rev-vdW-DF2 predicts that the band of the Ge-H stretch of GeH bonded to three Si (one mode per cell) at the reacting site after the step GeH4(g) → GeH3* + H* (at neighbouring atoms of two dimers in one row (bare Ge and bare Ge)) on Si(001)-2×1 surface without adsorbates (cell area 2.4 nm²) (remark: not checked against measurements; the product may have lower forms) has an integrated IR absorption intensity per cell, polarised along the surface normal of 17 km/mol.